monoclinic GeSiN2O (space group No. 9), (010) surface plane, 11.2 Å slab by MACE-MPA-0+D3(BJ) (machine-learned potential) => surface energy 1.94 J/m2
KF (space group Fm-3m), (001) surface, 15.9 Å film by PBE+D3 (remark: doubtful: it includes the strain energy of another functional's geometry) => surface energy 0.32 J/m2
rock-salt CaTe, (001) surface plane, 15.7 Å slab by DFT (r2SCAN) (remark: doubtful: it includes the strain energy of another functional's geometry) => surface energy 0.34 J/m2
2H delafossite AgCoO2, (11-20) surface plane, 5.8 Å slab by MACE-MPA-0 (machine-learned potential) => surface energy 0.91 J/m2
rhombohedral ordered Sc0.5Al0.5N (space group No. 166), (11-20) surface plane, 7.6 Å slab by PET-MAD-S 1.6 (machine-learned potential) => surface energy 3.09 J/m2
trigonal MgZn2Te3 (space group No. 156), (11-20) surface plane, 6.5 Å slab by DFT (PBEsol) => surface energy 0.35 J/m2
CoFe2 (space group Cmmm), (010) surface, 17.6 Å film by PET-OMat-S (machine-learned potential) => surface energy 2.37 J/m2
Hf2ZrMoPb2 (space group Immm), (001) surface, 7.6 Å film by DFT (PBEsol) => surface energy 0.66 J/m2
trigonal ordered ZnSe0.5Te0.5 (space group No. 156), (11-20) surface plane, 4.1 Å slab by RPBE => surface energy 0.16 J/m2
monoclinic ordered W0.25Mo0.75 (space group No. 12), (100) surface plane, 13.3 Å slab by DFT (PBEsol) => surface energy 3.21 J/m2
monoclinic Fe3Ni2 (space group No. 12), (110) surface plane, 7.5 Å slab by DFT (PBEsol) => surface energy 2.78 J/m2
monoclinic TaW (space group No. 10), (100) surface plane, 6.6 Å slab by EAM (force field) => surface energy 2.93 J/m2